DFT results

## hexagonal FeNi7 (space group P-6m2)
r2SCAN results
formation energy from the elements: -0.02 eV/atom

## orthorhombic HfO4Pb (space group Cmmm)
HSE06 results
mean atomic volume: 13.1 A^3/atom

## PdPt5 (space group C2/m)
r2SCAN results
DOS near E_F (about ±0.2 eV): 1.694 states/eV per atom

## rhombohedral CrN4NbTa2 (space group R3m)
r2SCAN results
mean atomic volume: 10.3 A^3/atom

## orthorhombic Al4Ni2PtRu (space group Amm2)
MACE-MPA-0 (machine-learned potential) results
mean atomic volume: 13.1 A^3/atom

## Cu2CaGeS2Te2 (space group P1)
SevenNet-l3i5 (machine-learned potential) results
B_0: 44 GPa

## trigonal In5S9Sb (space group P31m)
optB88-vdW results
calculated smallest direct gap: 1.474 eV

## monoclinic Pd5Pt3W4 (space group C2)
EAM (force field) results
remark: without LO-TO splitting
ω_max(Γ): 188 cm⁻¹

## HfTaSi3C5 (space group Cm)
r2SCAN results
ρ_calc: 6.912 g cm⁻³
mean NN distance: 1.931 angstrom
lattice parameter a: 10.56 angstrom
lattice parameter b: 3.221 angstrom
unit-cell parameter c: 8.147 angstrom
conventional-cell β: 119.2 degrees

## tetragonal Cu2MgO2Se2Sr2 (space group I4/mmm), external pressure of 8 GPa
HSE06 results
lattice parameter a: 3.987 angstrom
unit-cell parameter c: 17.53 angstrom
ρ_calc: 6.157 g cm⁻³
mean NN distance: 2.325 angstrom
min. Mg–1NN distance: 1.994 angstrom
distance from Mg to its farthest first-shell neighbor: 1.994 angstrom

## Ti2Ga (space group Cmcm), +4.5% shear strain between [001] and [100]
PBEsol results
calculated electronic band gap: 0.00 eV

## Co2NiGe (space group P4/mmm)
PBEsol results
remark: doubtful: it relaxed to a cell whose proportions differ from the given one's by over 8%
B_0: 220 GPa